2H-tungsten(IV) telluride by rev-vdW-DF2 → length of lattice vector a 3.536 Å, cell length c 14.11 Å, theoretical density 9.543 g/cm³, nearest-neighbor distance averaged over all atoms 2.737 Å, avg. interlayer spacing 7.057 Å [measured: WTe2 (Pmn21): density = 9.43 g/cm³]